{"compound": "α-cristobalite SiO2(101) with 4.9 single silanols per nm²", "system": "band of the Si-O stretch of OH bonded to Si (mixed with the motion of the slab's own bonds; the highest in wavenumber of 3 such; one mode per cell) at the reacting site after the step O-H* + SiPh(OMe)3 → O-SiPh(OMe)2* + MeOH, 1.6 nm² cell", "method": "DFT (PBEsol)", "remark": "another conformer than in r2SCAN+rVV10; the product may have lower forms", "mean length of the stretching bonds [Å]": 1.612}
{"compound": "β-phase Si₃N₄ (0001) surface with areal densities of 6.0 NH₂/nm² and 6.0 NH/nm²", "system": "band of the Si-N stretch of NH2 bonded to Si (mixed with the motion of the slab's own bonds; the higher in wavenumber of 2 such; 2 modes per cell) at the reacting site after the step N-HfCl(NH2)2* + NH3 → N-Hf(NH2)3* + HCl (earlier: HfCl4 binds at N-H and loses Cl as HCl, then NH3 replaces the grafted group's Cl with NH2, releasing HCl (twice)), 1.5 nm² cell", "method": "rev-vdW-DF2", "remark": "the product may have lower forms", "mean length of the stretching bonds [Å]": 1.734}